Computed values

| Compound | Symmetry | Case | Method | Mean-field estimate of the Curie point from J_ij fitted to spin-configuration energies [K] | Curie-Weiss temperature from energy mapping [K] | Width of the magnon spectrum from mapping the energies of magnetic orders onto a spin model [meV] |
|---|---|---|---|---|---|---|
| LiCd3Co4Mn8S16 | P-4m2 | transition: Curie | r²SCAN fit to orders | 569 | -725 | 178 |
| Cd2Zn5Fe2S10 | Pma2 | transition: Curie | r²SCAN+rVV10 fit to orders | 1500 | -2368 | 196 |